We ran transition-state theory on optB88-vdW//r²SCAN+rVV10 on H2 adsorbed on methyl-terminated amorphous SiO2 (model SiOCH, 2.8 Si-CH3 nm⁻² and 1.4 OH nm⁻²) with WF6 chemisorbed via O-H* + WF6 → O-WF5* + HF (1.45 nm² surface unit cell) (remark: not checked against measurements; one patch of a glass that a learned potential made; the slab may have a lower form) and found that its Arrhenius activation energy of molecular desorption at 250 °C is 0.05 eV, its log10 of the first-order rate constant for molecular desorption in s⁻¹ at 150 °C is 11.8, its log10 of the first-order rate constant for molecular desorption in s⁻¹ at 250 °C is 11.9, its log10 of the first-order rate constant for molecular desorption in s⁻¹ at 350 °C is 12.0 and its log10 of the first-order rate constant for molecular desorption in s⁻¹ at 450 °C is 12.0.